Calculated properties

* ZrSi₂O₆ (No. 21), at 1.5 GPa: DFT-r2SCAN a 5.143 angstrom, b 9.841 angstrom, unit-cell parameter c 5.973 angstrom, density 2.674 g/cc, mean nearest-neighbour distance 1.647 angstrom